HSE06 on r2SCAN geometries predicts that an In atom (neighbours O at 2.08, 2.09, 2.18, 2.21 and 2.23 Å; nearest metal Ga at 3.08 Å; 4.6 Å from the defect) at an O vacancy (charge +1; the missing O was bonded to 1 In, 1 Ga and 1 Zn; nearest metals Ga at 1.7 Å, Zn at 2.1 Å, In at 2.4 Å, Zn at 3.0 Å and Ga at 3.5 Å) in amorphous InGaZnO4 (remark: a learned potential made the glass; this form is never the stable one in HSE06) has a s-projected atomic spin population (PAW sphere) of 0.002 electrons, an α minus β p-electron population in the atom's PAW sphere of 0.001 electrons and a local d spin magnetization in the PAW sphere of 0.001 electrons.